## Mg4Hg6Te5S3Se2 (C2)
PET-OMAD-S+D3(BJ) (machine-learned potential) results
volume: 28.4 Å³/atom